corundum (aluminium oxide), Zn_Al–H_i pair, charge +2, spin 1, about C1 symmetry, nucleus: Al with 6 O at 1.82 to 2.00 Å, 3.25 Å from the atom with the most spin; PBEsol on HSE06 geometries (remark: the isotropic part lacks core polarization); ²⁷Al Fermi contact coupling A_iso -9.66 MHz; ²⁷Al anisotropic hyperfine constant b (A∥ = a + 2b) 0.32 MHz
aluminium nitride, Ge_Al–Li_Al pair, charge +1, spin 1, about C1 symmetry, nucleus: Al with 4 N at 1.87 to 1.90 Å, 4.62 Å from the atom with the most spin; DD-PBE0 on HSE06 geometries (remark: the ground state is unsure; the isotropic part lacks core polarization); ²⁷Al Fermi contact coupling A_iso -12.9 MHz; ²⁷Al anisotropic hyperfine constant b (A∥ = a + 2b) 0.51 MHz